crystal	symmetry	system	functional	result
VGe₂	P6₂22	with the lattice vectors of TiGe₂	DFT (r2SCAN)	average nearest-neighbor distance ⟨dNN⟩ 2.671 angstrom; ⟨d⟩ from the V site to its 10 NNs 2.770 angstrom
NiNb₃	Pm3̄n	with the lattice vectors of Nb₃Pt	DFT (LDA)	electronic density of states near the Fermi level (within about 0.2 eV) 1.206 states/eV per atom; highest spin moment of any atom 0.000 μ_B
SnInSb	P3m1	+0.75% axial strain in the [0001] direction	DFT (r2SCAN)	V/N 29.6 Å3/atom
Ge₂C	I4̄m2	-	hybrid DFT (HSE06)	V/N 15.0 Å3/atom